{"formula": "W5RuN6", "sg": "P-6m2", "xc": "rev-vdW-DF2", "N(E) within ~0.4 eV of EF [states/eV per atom]": 0.540}
{"formula": "Ga3InP2As2", "sg": "R3m, rhombohedral", "xc": "r²SCAN", "remark": "without LO-TO splitting", "top zone-centre optical mode [cm^-1]": 365}
{"formula": "Al2GaBAs4", "sg": "R3m, rhombohedral", "xc": "optB86b-vdW", "remark": "doubtful: the gap is so narrow that the bands may be inverted", "direction-averaged hole mass mh (harmonic mean) [m_e]": 0.145}
{"formula": "SbNbO4", "sg": "Cmc21", "expt.": "SbNbO4 (Pna21): band gap = 3.12 eV (powder)", "xc": "HSE", "theoretical energy gap [eV]": 3.3}
{"formula": "calcium nickel oxide CaNi4O8", "sg": "R-3m, rhombohedral", "case": "biaxially strained by +1.5% in the (0001) plane", "xc": "r²SCAN", "relative change in the (0001) interplanar spacing [%]": -1.004}
{"formula": "TaRuFeZn", "sg": "Imm2", "xc": "HISS", "theoretical energy gap [eV]": 0.0}
{"formula": "MgTaPt6 intermetallic", "sg": "Cmmm, orthorhombic", "xc": "r²SCAN", "formation energy from the elements [eV atom⁻¹]": -0.6}
{"formula": "AgNi2Cu3 intermetallic", "sg": "P6/mmm, hexagonal", "xc": "HSE", "frequency of the lowest Γ-point optical mode (negative values denote imaginary frequencies) [cm^-1]": -80.61}
{"formula": "AlPO4", "sg": "F-43m, cubic", "case": "lattice fixed to that of AlVO4", "xc": "r²SCAN", "remark": "without LO-TO splitting", "top zone-centre optical mode [cm^-1]": 958}
{"formula": "In3PAs2", "sg": "I4/mmm", "xc": "LAK", "N(E) within ~0.2 eV of EF [states/eV per atom]": 0.486}
{"formula": "TiVWCo intermetallic", "sg": "Imm2, orthorhombic", "xc": "r²SCAN", "a [angstrom]": 4.256, "b lattice parameter [angstrom]": 4.256, "cell length c [angstrom]": 6.019, "crystal density [g cm⁻³]": 10.40, "average nearest-neighbor distance [angstrom]": 2.606, "mean W–neighbor distance (8 nearest neighbors) [angstrom]": 2.606}
{"formula": "CeAu2Al intermetallic", "sg": "Fm-3m, cubic", "xc": "DFT-LDA", "remark": "doubtful", "average vF [10⁵ m/s]": 2.468}
{"formula": "Al3NiZnIrZr3", "sg": "P-6, hexagonal", "xc": "SOGGA", "N(E) within ~0.2 eV of EF [states/eV per atom]": 0.401}
{"formula": "Au2Ba4AsP", "sg": "P2/m, monoclinic", "xc": "HSE", "theoretical energy gap [eV]": 1.1}
{"formula": "tungsten boride WB2", "sg": "R-3m, rhombohedral", "xc": "PET-OMAD-S (machine-learned potential)", "frequency of the lowest Γ-point optical mode (negative values denote imaginary frequencies) [cm^-1]": 130.7}
{"formula": "calcium magnesium selenide CaMgSe2", "sg": "R3m, rhombohedral", "xc": "GGA-PBEsol", "theoretical energy gap [eV]": 2.1}